Calculated properties

crystal; system; functional; remark; activation energy E_a [eV]; reverse barrier from the adsorbed products [eV]
otherwise clean Si(001)-2×1; reaction CH3* + H* → CH4(g) (recombinative desorption) at neighbouring atoms of two dimers in one row (Si-CH3 and Si-H), 2.36 nm² cell; rev-vdW-DF2//r2SCAN+rVV10; r2SCAN+rVV10 missed its lab check on barriers; 2.49; 1.31